Simulation summary

formula & space group & case & method & remark & result & lab value \\
\hline
TaWSe2Te2 & P3m1 & N substituting for Se (next to 3 W), under +2% of biaxial strain in the (0001) plane, 25% N & DFT-LDA & - & density of electronic states g(E) within roughly 0.4 eV on either side of the Fermi level 0.461 states/eV per atom & - \\
VSnS4 & C2/m & sheet, 2 layers & PBE+D3(BJ) & doubtful: the cells may differ in a second way, such as a distortion that only some of them made, so their differences needn't come from the stated change & mean distance to the closest neighbouring atom 2.391 Å & - \\
anatase-type IrO₂ & - & - & MACE-MPA-0 (machine-learned potential) & - & heat of formation -0.69 eV per atom & IrO2 (P42/mnm): formation enthalpy = -241.5 kJ/mol (298 K) \\
TaW₂N₃ & P6̄m2 & neutral tantalum vacancy (V_Ta), 24-atom cell, from the pure elements & MACE-MPA-0 (machine-learned potential) & - & defect formation enthalpy ΔH_f 0.97 eV & - \\
AlBN₂ (112̄0) & R3m & 7.1 Å film & r²SCAN & - & E_surf 1.47 J m-2 & - \\
RuCuAl2 & P4/mmm & (110) surface, 8.6 Å film & GGA-PBEsol & - & density of electronic states g(E) within roughly 0.2 eV on either side of the Fermi level 0.393 states/eV per atom & - \\
Sb₂NbAsO₁₀ & Amm2 & - & DFT-LDA & doubtful & directional harmonic mean hole mass ⟨1/m_h*⟩⁻¹ 1.730 m0 & - \\
AuBr & P42/ncm & sheet, 1 layer & MS2 & - & ionization potential 5.33 eV & - \\
PtSSe & P2₁/m & - & PBE+D3(BJ) & - & a-axis length 4.744 Å; lattice constant b 3.679 Å; c-axis lattice parameter 6.366 Å; D_calc 9.150 g/cm3; mean distance to the closest neighbouring atom 2.437 Å; lattice parameter β (conventional cell) 90.26 degrees & - \\
BiSbSeTe2 & R3m & sheet, 2 layers & MACE-MPA-0+D3(BJ) (machine-learned potential) & - & cleavage energy 0.44 J m-2 & - \\
ordered W₀.₅Mo₀.₅S₁.₅Se₀.₅ & Cm & ultrathin sheet, 2 layers & r2SCAN+D3(BJ) & doubtful & electron affinity 4.65 eV & - \\
CoCu (001) & P2/m & 14.2 Å film & GGA-PBEsol & - & electron work function 5.04 eV & - \\
BaH₂ & Pnma & substitutional calcium on the barium site (Ca_Ba), 1 in 8 & GGA-PBEsol & - & substitution energy 0.09 eV & - \\
4H-SnS₂ & P6₃mc & ultrathin sheet, 1 layer & r2SCAN+rVV10 & - & electron affinity 5.18 eV & SnS2 (P-3m1): electron affinity = 4.16 eV (single crystal, 300 K, slight surface contamination, possible band bending, XPS and IPES) \\
Mg₂ZnO₃ & P2/m & substitutional gold on the zinc site (Au_Zn), 1 in 8 & r²SCAN & - & a-axis length 5.191 Å; lattice constant b 3.021 Å; c-axis lattice parameter 7.372 Å; average distance from the dopant site to its 6 nearest neighbors 2.281 Å; ΔV/V (per-atom volumes) 2.038 % & - \\
ZnAl₂P₂I₂ & Fmm2 & ultrathin sheet, 1 layer & HSE & doubtful & electron affinity 3.18 eV & - \\
AlBSb₂ (112̄0) & R3m & 6.0 Å film & PET-MAD-S 1.6 (machine-learned potential) & - & E_surf 0.53 J m-2 & - \\
ordered In₀.₅Al₀.₅P₀.₇₅As₀.₂₅ & Pmm2 & - & PET-OMat-S (machine-learned potential) & - & bulk modulus B_0 67 GPa & - \\
ordered GaTe₀.₅Se₀.₅ & P6₃mc & - & PBE+D3(BJ) & - & average volume per atom 27.3 Å^3/atom & - \\
chalcopyrite-type ZnSnSb₂ (110) & - & 6.7 Å film & HSE03 & - & electron affinity 4.69 eV & - \\
La2AuZn & P4/mmm & - & GGA-PBE & - & density of electronic states g(E) within roughly 0.2 eV on either side of the Fermi level 0.941 states/eV per atom; Fermi velocity averaged over the Fermi surface 3.344 10⁵ m/s; G_VRH 21.15 GPa; Hill-averaged Young's modulus 56.15 GPa; elastic modulus C11 79.12 GPa; elastic modulus C12 47.72 GPa & - \\
Hf₂Zr₂SnS₁₀ & P3̄m1 & - & HSE06@PBE & - & calculated largest E_g near the Fermi energy 1.708 eV; calculated HOMO-LUMO gap 1.708 eV & - \\
LiH₂N & Fddd & substitutional silicon on the nitrogen site (Si_N), 25% Si & PBEsol+D3(BJ) & - & M_tot per cell 1 μ_B; largest local magnetic moment (spin contribution) 0.244 μ_B & - \\
CsCl-type RuAl (110) & - & 12.7 Å film & PET-MAD-S 1.6 (machine-learned potential) & - & E_surf 2.44 J m-2 & - \\
BC8 Sn (110) & - & 5.6 Å film, hydrogen-capped & vdW-DF2 & - & electron affinity 4.10 eV & - \\
4H-Ag & P6₃/mmc & - & GGA-PBE & - & density of electronic states g(E) within roughly 0.2 eV on either side of the Fermi level 0.279 states/eV per atom; Fermi velocity averaged over the Fermi surface 13.58 10⁵ m/s & - \\
WC-type VC (112̄0) & - & 8.4 Å film & MACE-MPA-0 (machine-learned potential) & - & E_surf 3.07 J m-2 & VC (Fm-3m): mean surface energy = 1.35 J/m² \\
HfSi₄C₅ (100) & I4̄ & 7.1 Å film & r²SCAN & - & electron affinity 5.09 eV & - \\
MoSi2-type Ti2Zn & I4/mmm & (110) surface, 4.3 Å film & GGA-PBE & - & electron work function 4.13 eV & - \\
ordered In₀.₅Ga₀.₅P₀.₅As₀.₅ (010) & Cm & 4.1 Å film & HSE06@PBE & - & calculated min. direct gap 2.596 eV & - \\
MgC2 & I4/mmm & B substituting for C, 1 in 16 & DFT-LDA & doubtful: it includes the strain energy of another functional's geometry & substitution energy 1.23 eV & - \\
Ba₂ScCAs (112̄0) & P6̄m2 & 4.2 Å film & GGA-PBE & - & mean distance to the closest neighbouring atom 2.664 Å; separation of the film's two opposite outermost atomic planes 2.756 Å; smallest interatomic separation 2.120 Å & - \\